First-principles data

| Compound | Space group | Theory | Heat of formation [eV/atom] |
|---|---|---|---|
| Lu₂ScCuO₆ | #2 | PBEsol | -2.82 |
| Ba₆Ru₂N₆O | #148 | r2SCAN | -0.94 |